First-principles data

Compound	Symmetry	Method	Remark	Theoretical VBM–CBM gap [eV]
Nd₃FeGaSe₇	No. 173	DFT-HSE06	4f levels left out	2.35
ZrAuAl	No. 216	DFT-HSE06	-	0.86
Y₂MgCoO₆	No. 148	r2SCAN+U	-	1.74
Tl2SrVCl6	R-3	DFT-HSE06	-	3.53
chlorosodalite (Na₄Al₃Si₃O₁₂Cl)	-	DFT-HSE06	-	6.51
Y₂AuSi₃	No. 69	DFT-r2SCAN	-	0.00
K3InO3	P-1	DFT-HSE06	-	3.40
TlPb3Br7	C2/m	r2SCAN+rVV10	-	2.92
V₇Si	No. 139	DFT-r2SCAN	-	0.00
Sr2YbRuO6	P21/c	DFT-HSE06	-	2.74
Sc₂ZrTiN₄	No. 10	DFT-HSE06	-	0.00
Cs3AcU2S9	P-3m1	DFT-HSE06	-	1.36
LiBi₂Cl₇	No. 2	r2SCAN+rVV10	-	3.56
Cs₃TbBi₂Te₆	No. 12	DFT-HSE06	4f levels left out	2.23
SrFePuN₃	No. 11	DFT-r2SCAN	-	0.49
Pd2BiSb	Pbcm	DFT-HSE06	-	0.00